Computed values

Compound	Space group	Case	Method	Result
intermetallic Mg6CoSn2	P-62m	Au substituting for Mg (13-fold site), site fraction 1/18	PBEsol	density of electronic states g(E) within roughly 0.4 eV on either side of the Fermi level 0.474 states/eV per atom
intermetallic NbV2Mo	P4/mmm	-	GAM	density of electronic states g(E) within roughly 0.4 eV on either side of the Fermi level 1.334 states/eV per atom
intermetallic Y2Au2Pb(100) surface	P42/mnm	film thickness 11.9 Å	HSE06	density of electronic states g(E) within roughly 0.4 eV on either side of the Fermi level 0.463 states/eV per atom
In5P3As2	C2/m	-	PBEsol	density of electronic states g(E) within roughly 0.4 eV on either side of the Fermi level 0.483 states/eV per atom
intermetallic Ru6RhAl7	P4/mmm	-	WC	density of electronic states g(E) within roughly 0.4 eV on either side of the Fermi level 0.689 states/eV per atom
La4SnAsS2	P2/m	Si substituting for As, site fraction 1/4	r2SCAN+SOC	density of electronic states g(E) within roughly 0.4 eV on either side of the Fermi level 0.313 states/eV per atom
Ca3Pt2Ga9	C2/m	neutral Ca-on-Pt antisite, 28-atom cell	HSE06	density of electronic states g(E) within roughly 0.4 eV on either side of the Fermi level 0.206 states/eV per atom
intermetallic LaCuIn	P31m	Sn substituting for In, site fraction 1/9	HSE12s	density of electronic states g(E) within roughly 0.4 eV on either side of the Fermi level 0.561 states/eV per atom
intermetallic LaRh3Ga2	P6/mmm	Hg substituting for Ga, 16.7% Hg substitution	WC	density of electronic states g(E) within roughly 0.4 eV on either side of the Fermi level 0.532 states/eV per atom
G-phase MnAl12	-	Ru substituting for Mn, site fraction 1/4	HSE06	density of electronic states g(E) within roughly 0.4 eV on either side of the Fermi level 0.225 states/eV per atom
Nb9Te16Se2	P1	close pair	HSE06	density of electronic states g(E) within roughly 0.4 eV on either side of the Fermi level 0.344 states/eV per atom
Zr4FeCo	I422	-	SOGGA	density of electronic states g(E) within roughly 0.4 eV on either side of the Fermi level 1.080 states/eV per atom
RhCoZnGa	F-43m	neutral Ga-on-Rh antisite, 32-atom cell	LDA	density of electronic states g(E) within roughly 0.4 eV on either side of the Fermi level 0.481 states/eV per atom
Sc10Sn3Sb3 (scandium tin antimonide)	P31m	In substituting for Sb, site fraction 1/9	rev-vdW-DF2	density of electronic states g(E) within roughly 0.4 eV on either side of the Fermi level 0.848 states/eV per atom
Y2MnPt3Si4 (yttrium manganese platinum silicide)	P-4m2	Mo substituting for Mn, site fraction 1/4	HSE06	density of electronic states g(E) within roughly 0.4 eV on either side of the Fermi level 0.302 states/eV per atom; spin polarization near the Fermi level 2.12 %; net μ_spin per cell 11.09 Bohr magnetons; maximum atom-resolved spin moment 4.077 Bohr magnetons
intermetallic ZrNi2Zn3	P6/mmm	neutral Zr-on-Zn antisite defect, simulation box of 36 atoms	HSE03	density of electronic states g(E) within roughly 0.4 eV on either side of the Fermi level 0.444 states/eV per atom